r2SCAN with semicore states run on amorphous In-Ga-O with In:Ga = 1:1, O atom (bonded to 1 In and 2 Ga at 1.84 to 2.18 Å), quenched sample no. 1, free of defects (remark: such values missed their lab check; a learned potential made the glass) finished: ¹⁷O quadrupole coupling C_Q (eQV_zz/h) = 5.47 MHz
transition-state theory with Eckart tunneling on ωB97M-V//ωB97X-D3(BJ) run on gas-phase formation of GaHF2 and SiHCl2F from GaF3 and SiH2Cl2 via ligand exchange (remark: not checked against measurements) finished: log10 of the high-pressure-limit rate constant (cm³ molecule⁻¹ s⁻¹) at 100 °C = -15.5, log10 of the high-pressure-limit rate constant (cm³ molecule⁻¹ s⁻¹) at 200 °C = -15.3, log10 of the high-pressure-limit rate constant (cm³ molecule⁻¹ s⁻¹) at 300 °C = -15.1, log10 of the high-pressure-limit rate constant (cm³ molecule⁻¹ s⁻¹) at 400 °C = -15.0